DFT results

formula, space group, functional, result
C6H12N6O8Pt, P21/c, r²SCAN+rVV10, average volume of platinum atoms by Bader partitioning 19.2 Å^3; average volume of carbon atoms by Bader partitioning 4.4 Å^3; average volume of oxygen atoms by Bader partitioning 15.2 Å^3; average volume of nitrogen atoms by Bader partitioning 15.5 Å^3; average volume of hydrogen atoms by Bader partitioning 2.8 Å^3
zinc scandium selenide ZnSc6Se5, C2/m, r²SCAN, volume per atom 20.5 Å³ per atom